First-principles data

When a gain peak (mostly the symmetric C-H stretch of CH3 bonded to C) in the infrared difference spectrum (after less before, reacting groups only, field normal to the surface, 20 cm-1 line width) of the step EtSH → SEt* + H* (EtSH dissociates at a bond to H) on clean Ru(0001) surface (1.0 nm² cell) is calculated with r2SCAN+rVV10 (remark: not checked against measurements; the product may have lower forms), the infrared intensity gained (per cell, as that of one line of the same height) is 4.1 km/mol.
We ran r2SCAN+rVV10 on a gain peak (mostly the antisymmetric N-C stretch of CH3 bonded to N) in the infrared difference spectrum (after less before, reacting groups only, field normal to the surface, 20 cm-1 line width) of the step O-H* + HfCp(NMe2)3 → O-Hf(C5H5)(NMe2)2* + HNMe2 on α-cristobalite SiO2(101) with 4.9 single silanols per nm² (1.6 nm² cell) (remark: not checked against measurements; the product may have lower forms) and found that its infrared intensity gained (per cell, as that of one line of the same height) is 6.9 km/mol.
When a gain peak (mostly the antisymmetric C-H stretch of CH3 bonded to Si) in the infrared difference spectrum (after less before, reacting groups only, field normal to the surface, 20 cm-1 line width) of the step SiMe3(NMe2) → SiMe3* + NMe2* on bare AlN(10-10) (0.9 nm² cell) is calculated with r2SCAN+rVV10 (remark: not checked against measurements; the product may have lower forms), the infrared intensity gained (per cell, as that of one line of the same height) is 2.6 km/mol.
We ran r2SCAN+rVV10 on a gain peak (mostly the symmetric C-H stretch of CH3 bonded to N) in the infrared difference spectrum (after less before, reacting groups only, field normal to the surface, 20 cm-1 line width) of the step Si-H* + Hf(NEtMe)4 → Si-NEtMe* + HfH(NEtMe)3 on Si(100)-(2×1), with one H on each dimer atom (1.2 nm² cell) (remark: not checked against measurements; this method's intensities are noisy on Si and Ge, and weak ones by twofold or more; the product may have lower forms) and found that its infrared intensity gained (per cell, as that of one line of the same height) is 12 km/mol.
When a gain peak (mostly the less bonded N-H stretch of hydrogen-bonded NH2 bonded to Si) in the infrared difference spectrum (after less before, reacting groups only, field normal to the surface, 20 cm-1 line width) of the step N-H* + Hf(NMe2)4 → N-Hf(NMe2)3* + HNMe2 on (0001) surface of β-Si3N4 bearing 6.0 NH2 and 6.0 NH per square nanometer (1.5 nm² cell) is calculated with r2SCAN+rVV10 (remark: not checked against measurements; the product may have lower forms), the infrared intensity gained (per cell, as that of one line of the same height) is 17 km/mol.
We ran r2SCAN+rVV10 on a gain peak (mostly the wag of CH2 bonded to C and S) in the infrared difference spectrum (after less before, reacting groups only, field normal to the surface, 20 cm-1 line width) of the step EtSH → SEt* + H* (EtSH dissociates at a bond to H) on bare Co(0001) (0.8 nm² cell) (remark: not checked against measurements; the product may have lower forms) and found that its infrared intensity gained (per cell, as that of one line of the same height) is 9.5 km/mol.
We ran r2SCAN+rVV10 on a gain peak (mostly the symmetric C-H stretch of CH3 bonded to N; the higher in wavenumber of 2 such) in the infrared difference spectrum (after less before, reacting groups only, field normal to the surface, 20 cm-1 line width) of the step O-H* + SiMe2(NMe2)2 → O-SiMe2(NMe2)* + HNMe2 on hydroxylated m-HfO2(-111) surface (OH coverage: 2.3 nm⁻² terminal, 2.3 nm⁻² bridging) (1.3 nm² cell) (remark: not checked against measurements; the product may have lower forms) and found that its infrared intensity gained (per cell, as that of one line of the same height) is 23 km/mol.
When a gain peak (mostly the symmetric C-H stretch of CH3 bonded to N) in the infrared difference spectrum (after less before, reacting groups only, field normal to the surface, 20 cm-1 line width) of the step O-H* + SiMe2(NMe2)2 → O-SiMe2(NMe2)* + HNMe2 on hydroxylated α-Al2O3(0001) slab bearing 15.3 bridging OH per square nanometer of surface (1.4 nm² cell) is calculated with r2SCAN+rVV10 (remark: not checked against measurements; the product may have lower forms), the infrared intensity gained (per cell, as that of one line of the same height) is 150 km/mol.
When a gain peak (mostly the As-H stretch of AsH bonded to Al and C) in the infrared difference spectrum (after less before, reacting groups only, field normal to the surface, 20 cm-1 line width) of the step AsH2C(CH3)3(g) → AsHC(CH3)3* + H* (at two bonded surface atoms (bare Al and bare As)) on clean AlAs(110) (1.4 nm² cell) is calculated with r2SCAN+rVV10 (remark: not checked against measurements; the product may have lower forms), the infrared intensity gained (per cell, as that of one line of the same height) is 2.3 km/mol.
When a gain peak (mostly the C-H stretch of CH bonded to C and Si) in the infrared difference spectrum (after less before, reacting groups only, field normal to the surface, 20 cm-1 line width) of the step C2H2(g) → C2H2* (at the two atoms of one dimer (bare Si and bare Si)) on otherwise H-covered 3C-SiC(001)-2×1 (1.5 nm² cell) is calculated with r2SCAN+rVV10 (remark: not checked against measurements; the product may have lower forms), the infrared intensity gained (per cell, as that of one line of the same height) is 21 km/mol.
We ran r2SCAN+rVV10 on a gain peak (mostly the Ge-H stretch of GeH bonded to three Ge) in the infrared difference spectrum (after less before, reacting groups only, field normal to the surface, 20 cm-1 line width) of the step Ge-H* + MoO2Cl2 → Ge-MoO2Cl* + HCl on Ge(100)-(2×1):H with one H bonded to each Ge of every dimer (1.3 nm² cell) (remark: not checked against measurements; this method's intensities are noisy on Si and Ge, and weak ones by twofold or more; the product may have lower forms) and found that its infrared intensity gained (per cell, as that of one line of the same height) is 16 km/mol.